First-principles data

Calculations on the fourth intermediate in the aqueous cleavage of the Si-N bond of Si(NH2)3-NHSiH3 (a cluster model of silicon nitride) by water (helped by H2SO4) (3 further explicit waters, etchant at 1 mol/L, its parts already together, associative path; at this point: adduct) with ωB97M-V/SMD//B3LYP-D4 yield a WBI of the Si–N bond to the leaving group of 0.69, an intrinsic atomic orbital (IAO) charge on the Si center of 1.73 e and an intrinsic atomic orbital (IAO) charge of the departing nitrogen of -1.19 e.

With ωB97M-V/SMD//B3LYP-D4, we obtain for the third transition state in the aqueous cleavage of the Si-N bond of Si(NH2)3-N(SiH3)2 (a cluster model of silicon nitride) by water (helped by ethylenediamine) (3 further explicit waters, etchant at 1 mol/L, associative path; at this point: Si-N breaks) a WBI of the Si–N bond to the leaving group of 0.07, an intrinsic atomic orbital (IAO) charge on the Si center of 1.79 e and an intrinsic atomic orbital (IAO) charge of the departing nitrogen of -1.38 e.

Calculations on the first transition state in the aqueous cleavage of the Si-N bond of Si(NHSiH3)2F-NHSiH3 (a cluster model of silicon nitride) by NH2OH (by its O) (3 further explicit waters, etchant at 1 mol/L, associative path; at this point: Si-O forms) with ωB97M-V/SMD//B3LYP-D4 yield a WBI of the Si–N bond to the leaving group of 0.78, an intrinsic atomic orbital (IAO) charge on the Si center of 1.81 e, an intrinsic atomic orbital (IAO) charge of the departing nitrogen of -1.18 e and a Wiberg index for the partially formed Si-O bond of 0.12.

Calculations on the first intermediate in the aqueous cleavage of the Si-N bond of Si(NH2)2(OH)-N(SiH3)2 (a cluster model of silicon nitride) by acid hydrolysis with H3O⁺ (3 further explicit waters, etchant at 1 mol/L, associative path; at this point: adduct) with ωB97M-V/SMD//B3LYP-D4 yield a WBI of the Si–N bond to the leaving group of 0.69, an intrinsic atomic orbital (IAO) charge on the Si center of 1.76 e and an intrinsic atomic orbital (IAO) charge of the departing nitrogen of -1.34 e.

Calculations on the first transition state in the aqueous cleavage of the Si-N bond of Si(SiH3)(NH2)2-NHSiH3 (a cluster model of silicon-rich nitride) by OH⁻ (3 further explicit waters, etchant at 1 mol/L, associative path; at this point: Si-O forms) with ωB97M-V/SMD//B3LYP-D4 yield a WBI of the Si–N bond to the leaving group of 0.77, an intrinsic atomic orbital (IAO) charge on the Si center of 1.37 e, an intrinsic atomic orbital (IAO) charge of the departing nitrogen of -1.17 e and a Wiberg index for the partially formed Si-O bond of 0.18.

With ωB97M-V/SMD//B3LYP-D4, we obtain for the second transition state in the aqueous cleavage of the Si-N bond of SiF-NH at a corner of the cage Si4(NH)6, whose other corners bear H (a cluster model of silicon nitride) by water (3 further explicit waters, in pure water, associative path; at this point: Si-N breaks) a WBI of the Si–N bond to the leaving group of 0.18, an intrinsic atomic orbital (IAO) charge on the Si center of 1.85 e and an intrinsic atomic orbital (IAO) charge of the departing nitrogen of -0.99 e.

With ωB97M-V/SMD//B3LYP-D4, we obtain for the second transition state in the aqueous cleavage of the Si-N bond of Si(OH)2-NH in the ring Si(OH)2NH(SiH2NH) (a cluster model of silicon nitride) by HF with H3O⁺ (3 further explicit waters, etchant at 1 mol/L, its parts already together, associative path; at this point: Si-N breaks) a WBI of the Si–N bond to the leaving group of 0.20, an intrinsic atomic orbital (IAO) charge on the Si center of 1.90 e and an intrinsic atomic orbital (IAO) charge of the departing nitrogen of -1.00 e.

Calculations on the first intermediate in the aqueous cleavage of the Si-N bond of Si(NH2)3-NHSiH3 (a cluster model of silicon nitride) by water (helped by NH4⁺) (3 further explicit waters, etchant at 1 mol/L, associative path; at this point: adduct) with ωB97M-V/SMD//B3LYP-D4 yield a WBI of the Si–N bond to the leaving group of 0.75, an intrinsic atomic orbital (IAO) charge on the Si center of 1.72 e, an intrinsic atomic orbital (IAO) charge of the departing nitrogen of -1.18 e and a Wiberg bond index (WBI) for the new Si-O bond of 0.58.

With ωB97M-V/SMD//B3LYP-D4, we obtain for the second intermediate in the aqueous cleavage of the Si-N bond of Si(OH)2-NH in the ring Si(OH)2NH(SiH2NH) (a cluster model of silicon nitride) by acid hydrolysis with H3O⁺ (3 further explicit waters, etchant at 1 mol/L, associative path; at this point: adduct) a WBI of the Si–N bond to the leaving group of 0.38, an intrinsic atomic orbital (IAO) charge on the Si center of 1.82 e and an intrinsic atomic orbital (IAO) charge of the departing nitrogen of -0.96 e.

Calculations on the third transition state in the aqueous cleavage of the Si-N bond of SiF3-N(SiH3)2 (a cluster model of silicon nitride) by NH2O⁻ (3 further explicit waters, etchant at 1 mol/L, associative path; at this point: Si-N breaks) with ωB97M-V/SMD//B3LYP-D4 yield a WBI of the Si–N bond to the leaving group of 0.69, an intrinsic atomic orbital (IAO) charge on the Si center of 1.93 e and an intrinsic atomic orbital (IAO) charge of the departing nitrogen of -1.31 e.

With ωB97M-V/SMD//B3LYP-D4, we obtain for the first transition state in the aqueous cleavage of the Si-N bond of Si(OH)3-NH2 (a cluster model of silicon nitride) by water (2 further explicit waters, in pure water, associative path; at this point: Si-O forms and 2 H transfers) a WBI of the Si–N bond to the leaving group of 0.45, an intrinsic atomic orbital (IAO) charge on the Si center of 1.85 e, an intrinsic atomic orbital (IAO) charge of the departing nitrogen of -0.76 e and a Wiberg index for the partially formed Si-O bond of 0.39.

Calculations on the second saddle point along the path for aqueous-phase Si–N cleavage by HF2⁻ in a Si(NH2)3–NHSi(NH2)3 cluster representing silicon nitride (3 further explicit waters, etchant at 1 mol/L, associative path; at this point: H transfer) with ωB97M-V/SMD//B3LYP-D4 yield a WBI of the Si–N bond to the leaving group of 0.57, an intrinsic atomic orbital (IAO) charge on the Si center of 1.77 e and an intrinsic atomic orbital (IAO) charge of the departing nitrogen of -1.05 e.

With ωB97M-V/SMD//B3LYP-D4, we obtain for transition state 1 of the Si(NHSiH3)2(NH2)-NHSiH3 + OH⁻ reaction in water (Si-N cleavage, silicon nitride cluster model) (3 further explicit waters, etchant at 1 mol/L, associative path; at this point: Si-O forms) a WBI of the Si–N bond to the leaving group of 0.77, an intrinsic atomic orbital (IAO) charge on the Si center of 1.71 e, an intrinsic atomic orbital (IAO) charge of the departing nitrogen of -1.17 e and a Wiberg index for the partially formed Si-O bond of 0.15.

Calculations on the third transition state in the aqueous cleavage of the Si-N bond of SiF3-N(SiH3)2 (a cluster model of silicon nitride) by water (helped by H2PO4⁻) (3 further explicit waters, etchant at 1 mol/L, associative path; at this point: Si-O breaks and H transfer) with ωB97M-V/SMD//B3LYP-D4 yield a WBI of the Si–N bond to the leaving group of 0.65, an intrinsic atomic orbital (IAO) charge on the Si center of 1.91 e and an intrinsic atomic orbital (IAO) charge of the departing nitrogen of -1.32 e.

Calculations on TS3 (Si–N bond cleavage, Si nitride model cluster Si(NH2)3-NHSiH3, aqueous NH2O⁻ etchant) (3 further explicit waters, etchant at 1 mol/L, associative path; at this point: Si-N breaks) with ωB97M-V/SMD//B3LYP-D4 yield a WBI of the Si–N bond to the leaving group of 0.18, an intrinsic atomic orbital (IAO) charge on the Si center of 1.75 e and an intrinsic atomic orbital (IAO) charge of the departing nitrogen of -1.00 e.

With ωB97M-V/SMD//B3LYP-D4, we obtain for the second saddle point along the path for aqueous-phase Si–N cleavage by OH⁻ in a Si(OH)3–NH2 cluster representing silicon nitride (3 further explicit waters, etchant at 1 mol/L, associative path; at this point: H transfer) a WBI of the Si–N bond to the leaving group of 0.55, an intrinsic atomic orbital (IAO) charge on the Si center of 1.84 e and an intrinsic atomic orbital (IAO) charge of the departing nitrogen of -0.91 e.

Calculations on the first transition state in the aqueous cleavage of the Si-N bond of Si(OH)3-NH2 (a cluster model of silicon nitride) by F⁻ (no further explicit waters, etchant at 1 mol/L, associative path; at this point: Si-F forms) with ωB97M-V/SMD//B3LYP-D4 yield a WBI of the Si–N bond to the leaving group of 0.45, an intrinsic atomic orbital (IAO) charge on the Si center of 1.83 e, an intrinsic atomic orbital (IAO) charge of the departing nitrogen of -0.78 e and a Wiberg index for the partially formed Si-F bond of 0.15.

Calculations on the third transition state for Si–N bond breaking in silicon nitride wet etching by aqueous HF (cluster model Si(NH2)(OH)2-N(SiH3)2) (3 further explicit waters, etchant at 1 mol/L, associative path; at this point: 2 H transfers) with ωB97M-V/SMD//B3LYP-D4 yield a WBI of the Si–N bond to the leaving group of 0.41, an intrinsic atomic orbital (IAO) charge on the Si center of 1.88 e and an intrinsic atomic orbital (IAO) charge of the departing nitrogen of -1.09 e.

With ωB97M-V/SMD//B3LYP-D4, we obtain for the second intermediate in the aqueous cleavage of the Si-N bond of Si(NH2)3-NHSiH3 (a cluster model of silicon nitride) by water (helped by HF) (3 further explicit waters, etchant at 1 mol/L, associative path; at this point: adduct) a WBI of the Si–N bond to the leaving group of 0.72, an intrinsic atomic orbital (IAO) charge on the Si center of 1.72 e, an intrinsic atomic orbital (IAO) charge of the departing nitrogen of -1.19 e and a Wiberg bond index (WBI) for the new Si-O bond of 0.53.

Calculations on the eighth transition state in the aqueous cleavage of the Si-N bond of Si(NH2)2F-NHSiH3 (a cluster model of silicon nitride) by NH2OH (by its O) (3 further explicit waters, etchant at 1 mol/L, associative path; at this point: Si-N breaks) with ωB97M-V/SMD//B3LYP-D4 yield a WBI of the Si–N bond to the leaving group of 0.14, an intrinsic atomic orbital (IAO) charge on the Si center of 1.83 e and an intrinsic atomic orbital (IAO) charge of the departing nitrogen of -0.99 e.

With ωB97M-V/SMD//B3LYP-D4, we obtain for the fourth transition state in the aqueous cleavage of the Si-N bond of Si(OSiH3)(NH2)2-NHSiH3 (a cluster model of silicon oxynitride) by HF (3 further explicit waters, etchant at 1 mol/L, associative path; at this point: H transfer) a WBI of the Si–N bond to the leaving group of 0.41, an intrinsic atomic orbital (IAO) charge on the Si center of 1.80 e and an intrinsic atomic orbital (IAO) charge of the departing nitrogen of -0.92 e.

Calculations on the fifth transition state in the aqueous cleavage of the Si-N bond of SiF3-N(SiH3)2 (a cluster model of silicon nitride) by HCl (3 further explicit waters, etchant at 1 mol/L, its parts already together, associative path; at this point: Si-N breaks) with ωB97M-V/SMD//B3LYP-D4 yield a WBI of the Si–N bond to the leaving group of 0.12, an intrinsic atomic orbital (IAO) charge on the Si center of 1.86 e and an intrinsic atomic orbital (IAO) charge of the departing nitrogen of -1.15 e.

Calculations on the second intermediate species in hydrolytic Si–N bond scission aided by H2SO4 in Si(OH)3-NH2 (a molecular model of silicon nitride) in aqueous medium (3 further explicit waters, etchant at 1 mol/L, its parts already together, associative path; at this point: adduct) with ωB97M-V/SMD//B3LYP-D4 yield a WBI of the Si–N bond to the leaving group of 0.42, an intrinsic atomic orbital (IAO) charge on the Si center of 1.87 e and an intrinsic atomic orbital (IAO) charge of the departing nitrogen of -0.77 e.

With ωB97M-V/SMD//B3LYP-D4, we obtain for the second transition state in the aqueous cleavage of the Si-N bond of SiF3-NHSiH3 (a cluster model of silicon nitride) by HF with H3PO4 (3 further explicit waters, etchant at 1 mol/L, its parts already together, associative path; at this point: H transfer) a WBI of the Si–N bond to the leaving group of 0.63, an intrinsic atomic orbital (IAO) charge on the Si center of 2.04 e and an intrinsic atomic orbital (IAO) charge of the departing nitrogen of -1.08 e.

With ωB97M-V/SMD//B3LYP-D4, we obtain for the first transition state in the aqueous cleavage of the Si-N bond of Si(OH)3-N(SiH3)2 (a cluster model of silicon nitride) by F⁻ with NH4⁺ (3 further explicit waters, etchant at 1 mol/L, its parts already together, associative path; at this point: Si-F forms) a WBI of the Si–N bond to the leaving group of 0.72, an intrinsic atomic orbital (IAO) charge on the Si center of 1.86 e, an intrinsic atomic orbital (IAO) charge of the departing nitrogen of -1.34 e and a Wiberg index for the partially formed Si-F bond of 0.21.

With ωB97M-V/SMD//B3LYP-D4, we obtain for the first transition state in the aqueous cleavage of the Si-N bond of Si(OH)F2-NHSiH3 (a cluster model of silicon nitride) by HF (3 further explicit waters, etchant at 1 mol/L, associative path; at this point: Si-F forms and 2 H transfers) a WBI of the Si–N bond to the leaving group of 0.79, an intrinsic atomic orbital (IAO) charge on the Si center of 1.99 e, an intrinsic atomic orbital (IAO) charge of the departing nitrogen of -1.20 e and a Wiberg index for the partially formed Si-F bond of 0.12.

Calculations on the fifth transition state in the aqueous cleavage of the Si-N bond of Si(NH2)3-N(SiH3)2 (a cluster model of silicon nitride) by water (helped by HF) (3 further explicit waters, etchant at 1 mol/L, associative path; at this point: 2 H transfers) with ωB97M-V/SMD//B3LYP-D4 yield a WBI of the Si–N bond to the leaving group of 0.61, an intrinsic atomic orbital (IAO) charge on the Si center of 1.71 e and an intrinsic atomic orbital (IAO) charge of the departing nitrogen of -1.32 e.

With ωB97M-V/SMD//B3LYP-D4, we obtain for the second intermediate in the aqueous cleavage of the Si-N bond of Si(NH2)F2-N(SiH3)2 (a cluster model of silicon nitride) by acid hydrolysis with H3O⁺ (3 further explicit waters, etchant at 1 mol/L, associative path; at this point: adduct) a WBI of the Si–N bond to the leaving group of 0.78, an intrinsic atomic orbital (IAO) charge on the Si center of 1.91 e, an intrinsic atomic orbital (IAO) charge of the departing nitrogen of -1.32 e and a Wiberg bond index (WBI) for the new Si-O bond of 0.69.

With ωB97M-V/SMD//B3LYP-D4, we obtain for the third intermediate in the aqueous cleavage of the Si-N bond of Si(NH2)2F-N(SiH3)2 (a cluster model of silicon nitride) by acid hydrolysis with H3O⁺ (3 further explicit waters, etchant at 1 mol/L, associative path; at this point: adduct) a WBI of the Si–N bond to the leaving group of 0.70, an intrinsic atomic orbital (IAO) charge on the Si center of 1.86 e, an intrinsic atomic orbital (IAO) charge of the departing nitrogen of -1.35 e and a Wiberg bond index (WBI) for the new Si-O bond of 0.78.

Calculations on the first transition state in the aqueous cleavage of the Si-N bond of Si(NHSiH3)2F-NHSiH3 (a cluster model of silicon nitride) by H2O2 (keeping its O-O bond) (3 further explicit waters, etchant at 1 mol/L, associative path; at this point: Si-O forms and H transfer) with ωB97M-V/SMD//B3LYP-D4 yield a WBI of the Si–N bond to the leaving group of 0.75, an intrinsic atomic orbital (IAO) charge on the Si center of 1.77 e, an intrinsic atomic orbital (IAO) charge of the departing nitrogen of -1.18 e and a Wiberg index for the partially formed Si-O bond of 0.36.

With ωB97M-V/SMD//B3LYP-D4, we obtain for the fourth intermediate in the aqueous cleavage of the Si-N bond of Si(NH2)3-N(SiH3)2 (a cluster model of silicon nitride) by acid hydrolysis with H3O⁺ (3 further explicit waters, etchant at 1 mol/L, associative path; at this point: adduct) a WBI of the Si–N bond to the leaving group of 0.48, an intrinsic atomic orbital (IAO) charge on the Si center of 1.72 e and an intrinsic atomic orbital (IAO) charge of the departing nitrogen of -1.13 e.

With ωB97M-V/SMD//B3LYP-D4, we obtain for the second transition state (TS2) in the mechanism by which HF cleaves the Si–N bond of Si(NH2)3-NHBH2 (a cluster representing SiBN) in water (3 further explicit waters, etchant at 1 mol/L, associative path; at this point: Si-O forms and 2 H transfers) a WBI of the Si–N bond to the leaving group of 0.60, an intrinsic atomic orbital (IAO) charge on the Si center of 1.76 e, an intrinsic atomic orbital (IAO) charge of the departing nitrogen of -0.91 e and a Wiberg index for the partially formed Si-O bond of 0.34.